{"compound": "pristine GaAs(110)", "system": "surface As atom (bonded to H and 3 Ga; 0.4 Å below the adsorbate-free surface's top heavy atom) beside the adsorbed product of the step H2S → SH* + H* (H2S dissociates at a bond to H), coverage 0.74 per nm²", "method": "PBEsol ΔSCF on r2SCAN+rVV10 geometries", "remark": "its lab check passed, but had no case like this; its calibration, in a metal, may not carry over; the product may have lower forms", "BE(As 3d5/2) relative to E_vac of the surface prior to adsorption (single-line experimental calibration) [eV]": 46.30}
{"compound": "monoclinic ZrO₂(1̄11) hydroxylated to 4.5 bridged OH groups/nm²", "system": "As atom (bonded to 3 H, and to Zr of the surface) of intact adsorbed AsH3, coverage 0.75 per nm²", "method": "r2SCAN ΔSCF on r2SCAN+rVV10 geometries", "remark": "its lab check passed, but had no case like this; its calibration, in a metal, may not carry over", "BE(As 3d5/2) relative to E_vac of the surface prior to adsorption (single-line experimental calibration) [eV]": 47.99}